PBE0-D3(BJ)//ωB97X-D3(BJ) gives gaseous CoHCl3 (remark: spin-contaminated; a species has a lower, rearranged form) an energy of the quartet relative to the doublet of 25.3 kJ/mol.
r2SCAN meta-GGA predicts that an Al substitutional on Ga neighboring the Zn vacancy in monoclinic indium gallium zinc oxide (InGaZnO<sub>4</sub>) (P2/m) (Ga and Zn ordered in rows, charge -2, C1 symmetry, local vibrational mode: the only one found about its light atoms, mainly a stretch of O-Al) (remark: its lab check passed, but had no case like this) has a ¹⁶O → ¹⁸O isotope shift of the harmonic frequency for an O atom 1.77 Å from the defect Al atom of -32.3 cm^-1.